When the (010) surface of Fe2Co (space group Fmmm) (6.0 Å film) is calculated with PBEsol, the mean distance to the nearest neighbour is 2.389 Å, the distance between the film's outermost nuclei is 3.969 Å and the shortest distance between two atoms is 2.353 Å.
We ran PBE on Sc2Al (11-20) (space group P63/mmc) (film 9.8 angstroms in thickness) and found that its mean distance to the nearest neighbour is 2.922 Å, its distance between the film's outermost nuclei is 7.749 Å and its shortest distance between two atoms is 2.820 Å.